Within DFT-PBE, InAl₃O₆ (space group R3̄, no. 148) (in the InGa₃O₆ lattice) is found to have a mean distance to the nearest neighbour of 1.980 Å and a mean distance from the Al site to its 6 nearest neighbours of 2.033 Å.